compound; space group; case; functional; remark; result; experiment
AlGaN2; P3m1, No. 156; -; DFT (PBE); without LO-TO splitting; highest-frequency Γ mode without LO–TO splitting 684 cm-1; -
wurtzite GaAs; P63mc; -; DFT (PBEsol); -; formation energy from the elements -0.3 eV/atom; GaAs (F-43m): formation enthalpy = -17 kcal/mol (298 K)
Zn3Bi2S2Cl8; C2/m, No. 12; -; HSE06@PBE; -; theoretical E_g^dir 3.815 eV; -
Hf2ZrTiO8; I-42m, No. 121; uniaxial strain ε = -1% along [110]; DFT (PBEsol); doubtful; average electron effective mass 2.57 m₀; -